First-principles data

Ti2Sn2TeS3Se4, sheet by DFT (PBE) => energy of mixing from TiSnS2Se2 and TiSnTe2Se2 as such sheets -0.010 meV/atom